DFT results

According to DFT (PBEsol), a calcium-on-titanium substitution in AgTi₂ [I4/mmm] (site fraction 1/18) has a DOS within ~0.4 eV of EF of 0.762 states/eV per atom.